DFT results

C8H6O5Zn (C2/c) by r2SCAN+rVV10 => energy above hull 148 meV/atom, cohesive energy 5.20 eV/atom, density 2.07 g/cm³